Formula	System	Method	Remark	Thermochemical threshold at 0 K [eV]
dissociative ionization of gas-phase PtCl2(CO)2 by electron impact to give PtCl(CO)2⁺ + Cl + 2e⁻	-	r2SCAN-D4//ωB97X-D3(BJ)	not checked against measurements	11.88
gas-phase dissociative ionization e⁻ + BH(OiPr) → B(OiPr)⁺ + H + 2 e⁻	-	r2SCAN-D4//ωB97X-D3(BJ)	not checked against measurements	10.86
the gas-phase ion-pair formation e⁻ + B(iPr)Cl2 → B(iPr)Cl⁺ + Cl⁻ + e⁻	-	r2SCAN-D4//ωB97X-D3(BJ)	not checked against measurements	8.09
negative-ion formation pathway Hf(SH) + e⁻ → SH⁻ + Hf in the gas phase	-	r2SCAN-D4//ωB97X-D3(BJ)	not checked against measurements; an atom's spin-orbit lowering may be too small; the neutral has a lower form	1.62
gas-phase dissociative ionization e⁻ + PH2(NEt2) → PH2 + NEt2⁺ (rearranged) + 2 e⁻	-	CCSD(T)//ωB97X-D3(BJ)	not checked against measurements	7.87
Ge(NH2)⁻ formation by electron attachment to gas-phase GeCl(NH2) with loss of a neutral chlorine atom	-	CCSD(T)//ωB97X-D3(BJ)	not checked against measurements	3.91
appearance of H⁺ from gaseous TiHF under electron impact (co-products: TiF + 2 e⁻)	-	ωB97M-V//ωB97X-D3(BJ)	not checked against measurements	16.30
electron-impact dissociative attachment of GaClI2 gas forming GaClI and I⁻	-	CCSD(T)//ωB97X-D3(BJ)	not checked against measurements	-0.11
the gas-phase ion-pair formation e⁻ + InMe2(Me-amd) → InMe(Me-amd)⁺ + CH3⁻ + e⁻	Me-amd: N,N'-dimethylacetamidinato	ωB97M-V//ωB97X-D3(BJ)	not checked against measurements	8.15
appearance of H⁺ from gaseous SiH(OH) under electron impact (co-products: Si(OH) + 2 e⁻)	-	B2GP-PLYP-D3(BJ)//ωB97X-D3(BJ)	not checked against measurements	16.62
gas-phase dissociative ionization e⁻ + MoCl(NCMe) → MoCl + MeCN⁺ + 2 e⁻	NCMe: acetonitrile	B2GP-PLYP-D3(BJ)//ωB97X-D3(BJ)	not checked against measurements; a ground state's spin is unsure	13.52
gas-phase dissociative electron attachment e⁻ + Mn(MeCp)(CO)2 → Mn(CO)2⁻ + MeCp	-	r2SCAN-D4//ωB97X-D3(BJ)	not checked against measurements; a ground state's spin is unsure	2.79
gas-phase dissociative ionization e⁻ + tBuI → tBu⁺ + I + 2 e⁻	parent molecule: tert-butyl iodide	r2SCAN-D4//ωB97X-D3(BJ)	-	8.85
gas-phase dissociative electron attachment e⁻ + Si(OH)3(OEt) → Si(OH)2(OEt) + OH⁻	-	r2SCAN-D4//ωB97X-D3(BJ)	not checked against measurements	4.00
appearance of O⁺ from gas-phase OH under electron impact (co-products: H + 2 e⁻)	-	B2GP-PLYP-D3(BJ)//ωB97X-D3(BJ)	not checked against measurements	17.92
gas-phase ion-pair formation e⁻ + TiCpH2 → TiCpH⁺ + H⁻ + e⁻	-	PBE0-D3(BJ)//ωB97X-D3(BJ)	not checked against measurements	8.30
gas-phase dissociative electron attachment e⁻ + GeMe(OH)2 → GeMe(OH) + OH⁻	-	ωB97M-V//ωB97X-D3(BJ)	not checked against measurements	0.96
the gas-phase dissociative ionization e⁻ + AlFI2 → AlI2 + F⁺ + 2 e⁻	-	ωB97M-V//ωB97X-D3(BJ)	not checked against measurements	23.89
gas-phase dissociative electron attachment e⁻ + SnH2(tBu) → SnH2⁻ + tBu	-	PBE0-D3(BJ)//ωB97X-D3(BJ)	not checked against measurements	0.06
formation of the ZrCl2Br⁺/Cl⁻ ion pair in electron collisions with free ZrCl3Br molecules	-	CCSD(T)//ωB97X-D3(BJ)	not checked against measurements	9.17
gas-phase dissociative electron attachment e⁻ + AlMe2(NH2) → AlMe2⁻ + NH2	-	CCSD(T)//ωB97X-D3(BJ)	not checked against measurements	3.73
the gas-phase dissociative ionization e⁻ + SbOBr2 → SbBr2 + O⁺ + 2 e⁻	-	ωB97M-V//ωB97X-D3(BJ)	not checked against measurements	16.68
electron-impact dissociative attachment of BBrI gas forming BBr and I⁻	-	r2SCAN-D4//ωB97X-D3(BJ)	not checked against measurements	-0.60
the gas-phase ion-pair formation e⁻ + SnF4(NMe3) → SnF3(NMe3)⁺ + F⁻ + e⁻	-	PBE0-D3(BJ)//ωB97X-D3(BJ)	not checked against measurements	8.61
gas-phase ion-pair formation e⁻ + FeCp(SiH3)(CO)2 → FeCp(SiH3)(CO)⁻ + CO⁺ + e⁻	-	ωB97M-V//ωB97X-D3(BJ)	not checked against measurements; the double hybrid and the other functionals disagree	14.33
gas-phase dissociative ionization e⁻ + TaCl4(NEtMe) → TaCl3(NEtMe) + Cl⁺ + 2 e⁻	-	r2SCAN-D4//ωB97X-D3(BJ)	not checked against measurements	16.91
the gas-phase dissociative electron attachment e⁻ + IrOF4 → IrF4 + O⁻	-	CCSD(T)//ωB97X-D3(BJ)	not checked against measurements; some of this molecule's thresholds have a large triples correction	1.35
gas-phase dissociative ionization e⁻ + Hdmap → CH2NMe2 + CH3CHOH⁺ + 2 e⁻	parent molecule: 1-dimethylamino-2-propanol	ωB97M-V//ωB97X-D3(BJ)	-	9.96
ionizing electron–InCl2(OCH2CF3) collision in the gas phase that yields the InCl2 cation, a neutral OCH2CF3 fragment and 2 free electrons	-	r2SCAN-D4//ωB97X-D3(BJ)	not checked against measurements	11.16
gas-phase dissociative ionization e⁻ + TaEtCl2 → TaCl2⁺ + C2H5 + 2 e⁻	-	B2GP-PLYP-D3(BJ)//ωB97X-D3(BJ)	not checked against measurements; a ground state's spin is unsure	10.59
the gas-phase dissociative ionization e⁻ + CoCl2Br → CoClBr + Cl⁺ + 2 e⁻	-	r2SCAN-D4//ωB97X-D3(BJ)	not checked against measurements	15.60
electron-attachment-induced NC4H8 loss from gas-phase TaCl4(NC4H8) giving TaCl4⁻	ligand: pyrrolidino	B2GP-PLYP-D3(BJ)//ωB97X-D3(BJ)	not checked against measurements; a ground state's spin is unsure	1.86